First-principles data

r2SCAN+rVV10//rev-vdW-DF2 predicts that the reaction cyclo[CH2CH2CH2CH2CH2]* → cyclo[CH2CH2CH2CH2CH]* + H* on Rh(100) (remark: not checked against measurements) has a reaction energy (each species adsorbed separately) of -0.23 eV. optB88-vdW//rev-vdW-DF2 predicts that the reaction OCFO* → CFO* + O* on Cu(111) (remark: not checked against measurements) has a reaction energy (each species adsorbed separately) of 1.30 eV. r2SCAN+rVV10 predicts that the reaction As-As + HCl → As-Cl + H-As of one molecule with one As-As bond in As₂Se₃ glass (average of 3 typical bonds) (remark: this method missed its lab check on reaction energies; a learned potential made the glass; many such bonds gave no path; at some sites the attacked bond doesn't fully break) has a reaction energy (from the free gas and the empty glass, negative if favourable) of 0.28 eV. optB88-vdW//rev-vdW-DF2 gives SiH₂Cl₂(ads) → SiH₂Cl(ads) + Cl(ads) on TaSi₂(101̄2) (Si termination, Si precoverage 11.8 nm⁻²) (slab area 1.53 × 10⁻¹⁴ cm² per cell) (remark: not checked against measurements) a reaction energy (each species adsorbed separately) of -1.01 eV. r2SCAN+rVV10//rev-vdW-DF2 predicts that the reaction Al(CH3)(Cp)* → Al(CH3)* + (Cp)* on Al/Cu-terminated θ-CuAl2(101) (remark: this method puts whole depositions too far uphill) has a reaction energy (each species adsorbed separately) of -0.13 eV. rev-vdW-DF2 gives the reaction OH* → H* + O* on Si-terminated IrSi(011) (axes b < a < c) precovered with 15.3 Si per nm² (slab area 1.57 × 10⁻¹⁴ cm² per cell) (remark: not checked against measurements; the surface itself rearranges; the layer is metastable) a reaction energy (each species adsorbed separately) of -0.87 eV. optB88-vdW//rev-vdW-DF2 predicts that the reaction SiH₃CH₃* → CH₃* + SiH₃* on Ni/Si-terminated NiSi(111) precovered with 1.9 (Cp) per nm² (slab area 1.54 × 10⁻¹⁴ cm² per cell) (remark: not checked against measurements; an adsorbed state may be short-lived) has a reaction energy (each species adsorbed separately) of -1.20 eV. optB88-vdW//rev-vdW-DF2 predicts that the carbon-depositing step CHCC* → CHC* + C* on mixed hafnium/nitrogen-terminated HfN(100) (remark: not checked against measurements) has a reaction energy (each species adsorbed separately) of 1.16 eV. rev-vdW-DF2 gives Mo(NH₃)(PF₃)* → Mo(PF₃)* + NH₃* on the Mo/N-terminated β-Mo₂N(001) surface (remark: this method puts whole depositions too far uphill; the program warned about an electronic state) a reaction energy (each species adsorbed separately) of -0.33 eV. optB88-vdW//rev-vdW-DF2 gives the reaction Co(cyclo[CCHCHCHCH])(CO)2* → Co(CO)2* + cyclo[CCHCHCHCH]* on Co/Si-terminated CoSi2(110) (remark: this method puts whole depositions too far uphill) a reaction energy (each species adsorbed separately) of 0.23 eV. rev-vdW-DF2//r2SCAN+rVV10 gives the etch step (*N)2(*NH)SiF + HF(g) + HF(g) → (*N)2SiF2···*NH2 + HF(g) (HF adding across the Si-N back bond (to *NH), with a second HF as the proton's relay) on amorphous Si3N4 with 4.3 F and 4.3 NH per nm² (at the Si that starts bonded to F at 1.59, N at 1.69, N at 1.80 and N at 1.84 Å, 1.16 nm² cell) (remark: not checked against measurements; its edge-sharing tetrahedra may be unusually reactive; one patch of a glass that a learned potential made; one site of one small amorphous model; other bonds change too; the surface is metastable, as it has a lower form) a reaction energy (from the separated reactants to the separated products) of -2.67 eV. RPBE//rev-vdW-DF2 gives the reaction HCOOH* → COOH* + H* on Mo(321) precovered with 6.3 Br per nm² (1.11 nm² cell) (remark: not checked against measurements) a reaction energy (each species adsorbed separately) of -0.73 eV. RPBE//r2SCAN+rVV10 predicts that the etch step *OH + *OH → *O + H2O(g) (H2O forming from OH and a neighbouring OH; once the site has reacted with 2 HBr) on clean wurtzite ZnO(101̄0) surface (simulation box with 1.34 nm² in-plane area) (remark: not checked against measurements; the initial surface may have a lower form) has a reaction energy (to the separated products) of 1.66 eV and a reaction energy (to the adsorbed products, before desorption) of 1.03 eV. RPBE//r2SCAN+rVV10 gives the etch step *TaO + *Cl → TaOCl(g) (the Ta is an adatom, and takes Cl from the terrace) on Ta(110) with its terrace covered by 4.9 Cl per nm² (periodic surface cell, 1.23 nm² in area) (remark: not checked against measurements; its electronic state is in doubt; other bonds change too) a reaction energy (to the adsorbed products, before desorption) of -0.28 eV. optB88-vdW//rev-vdW-DF2 predicts that the reaction Ru(dmbd)(CO)3* + O* → Ru(dmbd)(CO)2* + CO2* on Ru(10-15) (dmbd: 2,3-dimethylbutadiene) (remark: this method puts whole depositions too far uphill; a bond is so stretched that an adsorbate may be little more than its pieces) has a reaction energy (each species adsorbed separately) of -0.07 eV. optB88-vdW//rev-vdW-DF2 gives C–SiH bond scission in cyclo[C(CH₃)(SiH)CHCHCHCH]* giving (MeCp)* + SiH* on Si-terminated ZrSi₂(021) (lattice axes c < a < b) (remark: not checked against measurements) a reaction energy (each species adsorbed separately) of -0.67 eV.